Simulation summary

Q: What does r²SCAN shifted to the HSE06 gap give for tetragonal SrIr₄Ga₂Ge₄ (strontium iridium gallium germanide) (I4̄2m)?
A: The zero-frequency electronic refractive index is 4.40, the electronic part of the relative permittivity (εel) is 19.3, the optical constant n at 589 nm is 4.45, the optical anisotropy Δn in the long-wavelength limit is 0.293, the double refraction for 589 nm light is 0.205 and the photon energy at which the direct absorption coefficient reaches 1 μm⁻¹ is 0.77 eV.

Q: What does r²SCAN give for hexagonal Sc-Co-Sn compound Sc₆CoSn₂ (P6̄2m)?
A: The ε2 at 0.5 eV excluding the intraband (Drude) term is 42, the ε2 at 0.75 eV excluding the intraband (Drude) term is 33, the ε2 at 1 eV excluding the intraband (Drude) term is 24, the ε2 at 1.25 eV excluding the intraband (Drude) term is 18, the ε2 at 1.5 eV excluding the intraband (Drude) term is 15 and the ε2 at 2 eV excluding the intraband (Drude) term is 15.

Task: estimate the r²SCAN result for orthorhombic Fe-Ni-Cu compound FeNi₂Cu (Pmmm).
Answer: electric field gradient (EFG) Vzz at copper nuclei 1.04 ×10²¹ V/m², EFG asymmetry parameter η at the Cu site 0.19, magnitude of e²qQ/h at the Cu site 5.51 MHz and highest NQR transition frequency for Cu 2.77 MHz

Task: estimate the r²SCAN result for orthorhombic Ta-Mo compound TaMo₇ (Cmmm).
Answer: unscreened plasma frequency 7.70 eV, Fermi-surface rms average of vF 8.65 ×10⁵ m/s, product of resistivity and mean free path 7.54 ×10⁻¹⁶ Ω m², plasma frequency along the direction where it is lowest 7.60 eV, largest principal value of ωp 7.77 eV and ρλ product along the best axis 7.42 ×10⁻¹⁶ Ω m²

Q: What does r²SCAN give for orthorhombic Zr-Mo compound Zr₃Mo (Imm2)?
A: The reflectance (λ = 450 nm) is 54 %, the reflectance (λ = 550 nm) is 52 %, the reflectance (λ = 633 nm) is 53 % and the reflectance (λ = 650 nm) is 54 %.

Q: What does r²SCAN give for monoclinic Ca₂Te₂O₇ (Cm) (remark: elastically unstable)?
A: The theoretical density is 4.66 g cm⁻³.

Task: estimate the r²SCAN+U result for rhombohedral NaSr₃CoO₆ (sodium strontium cobalt oxide) (R3̄c).
Answer: mh* (ab plane) 4.0 mₑ and mh* (∥ c) 3.0 mₑ

Q: What does r²SCAN give for tetragonal Hg-1201 (Ba₂CuHgO₄) (P4/mmm)?
A: The magnitude of the spin contribution to the copper magnetic moment in the presence of SOC is 0.48 Bohr magnetons.

Q: What does r²SCAN give for orthorhombic V-Mo compound V₁₁Mo (Immm)?
A: The Mo atomic magnetic moment μ(Mo) is -0.07 Bohr magnetons.

Q: What does r²SCAN give for Ir3Zn2Si (Cmmm)?
A: The optical dielectric constant (real part, 633 nm) is 2.5 and the imaginary permittivity ε″ at 633 nm is 15.

Task: estimate the r²SCAN result for Hf2IrGe2 (C2/m).
Answer: Hf 5d electron count per atom (filled states) 3.0, barycentre of the filled part of the Hf 5d band referenced to the Fermi energy -2.73 eV, Ir 5d electron count per atom (filled states) 8.0, barycentre of the filled part of the Ir 5d band referenced to the Fermi energy -3.57 eV, Ge 4s electron count per atom (filled states) 1.3 and barycentre of the filled part of the Ge 4s band referenced to the Fermi energy -9.69 eV

Task: estimate the r²SCAN result for orthorhombic yttrium sesquioxide (Y₂O₃) (Pbca).
Answer: average Y Bader charge 2.21 e and average O Bader charge -1.47 e